gaseous Cu(acac)(PMe3), name: (acetylacetonato)(trimethylphosphine)copper
functional: ωB97M-V//ωB97X-D3(BJ)
Cu 3d share of the orbital emptied by vertical ionization: 54 %
O 2p share of the orbital emptied by vertical ionization: 34 %
C 2p share of the orbital emptied by vertical ionization: 7 %
root-mean-square radius of the orbital emptied by vertical ionization: 1.7 Å